First-principles data

crystal & space group & system & theory & remark & calculated band gap E$_g$ [eV] & experiment \\
\hline
trigonal Rb$_3$YV$_2$O$_8$ & P$\bar{3}$m1, No. 164 & - & r²SCAN & - & 3.80 & - \\
rhombohedral BaRuO$_5$ & R32, No. 155 & - & r2SCAN+rVV10 & - & 1.31 & - \\
CuZn3Po4 & P-43m & - & r2SCAN+rVV10 & - & 0.00 & - \\
hexagonal Be$_3$BN$_3$ & P6$_3$, No. 173 & - & r2SCAN+rVV10 & - & 4.49 & - \\
monoclinic Cs$_2$PdCd$_6$ & C2/m, No. 12 & - & r2SCAN+rVV10 & - & 0.00 & - \\
vacancy-ordered double perovskite cesium hafnium bromide & - & - & HSE06 & - & 4.38 & - \\
matlockite-type lead bromofluoride & - & - & r2SCAN+rVV10 & - & 2.93 & - \\
Pb2Sn(PO4)2 & C2/c & - & HSE06 & - & 4.02 & - \\
triclinic RaUO$_4$ & P$\bar{1}$, No. 2 & - & HSE06 & - & 3.93 & - \\
orthorhombic silicon disulfide & - & start: r²SCAN & GW (G0W0@r2SCAN) & - & 5.22 & - \\
tetragonal Mg$_3$Ti$_2$O$_5$ & I4/mmm, No. 139 & - & HSE06 & - & 0.00 & - \\
La2GdGaO6 & Cmc21 & - & r²SCAN & - & 4.25 & - \\
normal spinel magnesium indium oxide & - & - & HSE06 & - & 3.54 & - \\
monoclinic ThTeO$_4$ & P2$_1$/c, No. 14 & - & HSE06 & - & 4.84 & - \\
tetragonal Mg$_3$Pd$_{13}$Sb$_2$ & I4/mmm, No. 139 & - & r²SCAN & - & 0.00 & - \\
monoclinic ThTa$_2$O$_4$N$_2$ & C2/m, No. 12 & - & vdW-DF3-opt2 & - & 2.45 & - \\
ZnWO4 & P2/c & - & HSE06 & - & 4.41 & - \\
RbHo3Al10C10 & P21/m & - & r²SCAN & 4f levels left out & 0.41 & - \\
monoclinic K$_3$BN$_2$ & P2$_1$/c, No. 14 & - & HSE06 & - & 2.77 & - \\
cubic cerium mononitride & Fm$\bar{3}$m, No. 225 & - & HSE06 & - & 0.00 & band gap 0 eV (a metal, no gap) \\
tetragonal thallium indium diselenide & I4/mcm, No. 140 & - & HSE06+D3 & - & 0.93 & band gap 1.22 eV (single crystal, 300 K, indirect) \\
orthorhombic zinc selenite & Pnma, No. 62 & - & HSE06 & - & 5.18 & - \\
tetragonal CsLi$_2$F$_3$ & P4/mmm, No. 123 & - & DD-r2SCANH with spin-orbit coupling & - & 10.24 & - \\
trigonal LiBaPt$_2$Al$_2$ & P$\bar{3}$m1, No. 164 & - & r2SCAN+rVV10 & - & 0.00 & - \\